Calculated properties

We ran PET-OMat-S (machine-learned potential) on monoclinic CuMo3 (P2/m) and found that its formation energy per atom is 0.21 eV per atom.

We ran HSE03 on Sr2AlAsO6 (Fm-3m) (+2% uniaxial strain along [111]) and found that its calculated smallest direct gap is 2.786 eV.